Computed values

amorphous InGaZnO4 of low density (5.53 g/cm³), Zn atom (with a share of the trapped electrons; neighbours O at 2.03, 2.05 and 2.09 Å; nearest metal In at 2.57 Å; 2.01 Å from the defect) at an O vacancy holding one H (charge -1; as H on metal; the missing O was bonded to 3 In and 1 Zn; nearest metals In at 1.7 Å, Zn at 2.0 Å, In at 2.5 Å, In at 2.7 Å and In at 2.8 Å); r2SCAN meta-GGA (remark: such values missed their lab check; a learned potential made the glass; it may ionize in a larger cell; metals trap two of the electrons, and in HSE06 such forms are almost never as stable as charge +1); C_Q (e²qQ/h) of ⁶⁷Zn 17.5 MHz; electric field gradient asymmetry parameter 0.55